Simulation summary

With RPBE//r2SCAN+rVV10, we obtain for the reaction Hf-O-H* + Sn(NMe2)4 → Hf-O-Sn(NMe2)3* + HNMe2 (next cycle's ligand exchange; following O-H* + HfCl4 → O-HfCl3* + HCl and then O-HfCl3* + H2O → O-HfCl2(OH)* + HCl and then O-HfCl2(OH)* + H2O → O-HfCl(OH)2* + HCl and then O-HfCl(OH)2* + H2O → O-Hf(OH)3* + HCl; the grafted Hf is bonded to one O and one OH of the surface) on hydroxylated (101) surface of α-cristobalite SiO$_2$, 4.9 OH nm⁻², all single silanols (1.63 nm² supercell) (remark: not checked against measurements) an E$_{ads}$ of the unreacted molecule (negative = bound) of 0.07 eV, a reaction energy ΔE, separated reactants → separated products of 0.01 eV, a ΔE$_{rxn}$ from the separated reactants to the separated products, at the most favourable site found of -0.52 eV, a ΔE$_{rxn}$ from the separated reactants to the adsorbed products, prior to desorption of -0.25 eV and a desorption energy of the gaseous product of 0.26 eV. With ωB97M-V//ωB97X-D3(BJ), we obtain for the gas-phase ion-pair formation e⁻ + AlEt2Cl → AlEtCl⁻ + C2H5⁺ + e⁻ (remark: not checked against measurements) a 0 K thermochemical limit for the reaction of 9.72 eV.